Simulation summary

Crystal	Symmetry	Method	Density [g/cm³]	Energy above competing phases [meV/atom]	Cohesive energy [eV/atom]
Ti$_{3}$B$_{20}$O$_{6}$N$_{20}$	P1, No. 1	r2SCAN	2.53	36	6.82